{"formula": "CaYB", "sg": "Cmcm, No. 63", "xc": "DFT-r2SCAN", "Bader volume averaged over Ca sites [Å3]": 25.4, "Bader volume averaged over Y sites [Å3]": 33.3, "Bader volume averaged over B sites [Å3]": 16.6}
{"formula": "SrAu2Sn", "sg": "P63/mmc", "xc": "DFT-r2SCAN", "main component Vzz of the EFG tensor at Au [×10²¹ V/m²]": 13.6, "Au quadrupolar asymmetry parameter ηQ": 0.00}